SiGe in P3̄m1, +2.4% biaxial strain in the (0001) plane / Tersoff (force field) / lowest optical phonon at the zone centre (negative if imaginary) 82.52 cm⁻¹
In4Ga3AlN8 in Pm / MACE-MPA-0 (machine-learned potential) / lowest optical phonon at the zone centre (negative if imaginary) 66.56 cm⁻¹
barium orthostannate (Ba₂SnO₄) in I4/mmm / DFT (PBE) / lowest optical phonon at the zone centre (negative if imaginary) 84.19 cm⁻¹ / mean electronic relative permittivity 4.356 / long-wavelength refractive index (mean over directions) 2.087 / birefringence (extraordinary less ordinary index) 0.024
Ca2H3AsO6 in P-62m / SevenNet-0 (machine-learned potential) / lowest optical phonon at the zone centre (negative if imaginary) 78.66 cm⁻¹
NbAl in P6̄m2 / DFT (PBE) / lowest optical phonon at the zone centre (negative if imaginary) 172.5 cm⁻¹
Al₃As₂Sb in P3m1, -4.5% biaxial strain in the (11-20) plane / PET-OMat-S+D3(BJ) (machine-learned potential) / lowest optical phonon at the zone centre (negative if imaginary) 36.55 cm⁻¹
Ni7Au in P4/mmm / SevenNet-l3i5 (machine-learned potential) / lowest optical phonon at the zone centre (negative if imaginary) 104.3 cm⁻¹
full-Heusler LiIrGa₂ / r2SCAN meta-GGA / lowest optical phonon at the zone centre (negative if imaginary) 144.6 cm⁻¹
ZnHgBr₄, freestanding sheet, +3.6% biaxial strain in its plane / DFT (PBEsol) / lowest optical phonon at the zone centre (negative if imaginary) 35.73 cm⁻¹
Ni₆GaSi₂ in P6̄2m / PET-OMat-S (machine-learned potential) / lowest optical phonon at the zone centre (negative if imaginary) 123.5 cm⁻¹
Be₂LiZnAl₂ in Pm / PET-OMat-S (machine-learned potential) / lowest optical phonon at the zone centre (negative if imaginary) -257.3 cm⁻¹
Ga2CO in R-3m / MACE-MPA-0 (machine-learned potential) / lowest optical phonon at the zone centre (negative if imaginary) -227.9 cm⁻¹
Ge₅Si₃ in P3m1, +1.2% uniaxial strain along [1-100] / PET-MAD-S 1.6 (machine-learned potential) / lowest optical phonon at the zone centre (negative if imaginary) 53.79 cm⁻¹
Mg4PCl5 in P-62m / r2SCAN meta-GGA / lowest optical phonon at the zone centre (negative if imaginary) 73.64 cm⁻¹
Ti4InAlP2 in P-6m2 / MACE-MPA-0 (machine-learned potential) / lowest optical phonon at the zone centre (negative if imaginary) 80.75 cm⁻¹
cubic cesium lead fluoride, +2% biaxial strain in the (001) plane / DFT (PBE) (remark: doubtful) / lowest optical phonon at the zone centre (negative if imaginary) -58.15 cm⁻¹
B₂NP in P3m1 / PET-OMat-S (machine-learned potential) / lowest optical phonon at the zone centre (negative if imaginary) 269.0 cm⁻¹
O1-nickel dioxide, -0.75% biaxial strain in the (0001) plane / r²SCAN+rVV10 / lowest optical phonon at the zone centre (negative if imaginary) 537.8 cm⁻¹
YRh₂Si₂ in I4/mmm / DFT (PBEsol) / lowest optical phonon at the zone centre (negative if imaginary) 138.2 cm⁻¹
tin monoxide (SnO) in Pmn2₁, -2.4% biaxial strain in the (010) plane / DFT-LDA / lowest optical phonon at the zone centre (negative if imaginary) 98.45 cm⁻¹
NaAgAs in P6₃/mmc / WC / lowest optical phonon at the zone centre (negative if imaginary) 31.64 cm⁻¹
CoNiAl₂ in Imm2 / MACE-MPA-0 (machine-learned potential) / lowest optical phonon at the zone centre (negative if imaginary) 120.4 cm⁻¹
Z-phase NbCrN / DFT (PBE) / lowest optical phonon at the zone centre (negative if imaginary) 135.5 cm⁻¹
RbKAl2Cl8 in Cmmm / DFT (PBEsol) / lowest optical phonon at the zone centre (negative if imaginary) -58.21 cm⁻¹ / mean electronic relative permittivity 2.968 / long-wavelength refractive index (mean over directions) 1.723